Calculated properties

AlCo in Pm-3m, No. 221, in tension along [111], other stresses relaxed; r²SCAN (remark: run without spin, though a magnetic state lies lower at the highest stress); d(Co–Al) of the most stretched bond at tensile strain ε = 27.5%: 3.114 Å; d(Co–Al) of the most stretched bond at tensile strain ε = 30%: 3.175 Å; d(Co–Al) of the most stretched bond at tensile strain ε = 32.5%: 3.236 Å